Pd8Al2S (space group C2/m) was studied in r2SCAN, where its ΔEf equals -0.53 eV per atom.
Tl₄Ni₇P₆O₂₄ (space group Cm, #8) was studied in r2SCAN+U shifted to the HSE06 gap, where its refractive index n for 589 nm light polarised normal to (001) equals 1.92, its refractive index along the b axis at 589 nm equals 1.96 and its refractive index for 589 nm light polarised parallel to the a-axis equals 1.98.
Nb₇Au intermetallic (space group P4/mmm, #123) was studied in r2SCAN, where its plasma energy equals 5.27 eV, its root-mean-square Fermi velocity equals 4.74 ×10⁵ m/s, its figure of merit ρ0λ equals 9.26 ×10⁻¹⁶ Ω m², its smallest principal plasma frequency equals 5.18 eV, its maximum plasma energy ħω_p equals 5.46 eV and its electrical resistivity times electron mean free path (ρ·λ) for transport along the best axis equals 8.37 ×10⁻¹⁶ Ω m².
Within r2SCAN, the zirconium aluminum nitride Zr₄AlN₂ (space group Cmcm, #63) is found to have a mean imaginary part of the interband dielectric function from 800 to 2500 nm of 30.
Within r2SCAN, Mn3Fe4 (space group I4/mmm) is found to have an imaginary part of the interband dielectric function at 3 eV of 15 and an imaginary part of the interband dielectric function at 5 eV of 7.5.
NaPtNpO6 (space group P-31c) was studied in r2SCAN, where its ΔEf equals -1.82 eV per atom.
Within r2SCAN, BaGa2(P2O7)2 (space group P-1) is found to have an electron band mass of 0.54 m0.
the titanium vanadium boride TiV₃B₄ (space group Pmm2, #25) was studied in r2SCAN, where its average Bader charge of Ti equals 1.40 e, its average Bader charge of V equals 1.04 e and its average Bader charge of B equals -1.13 e.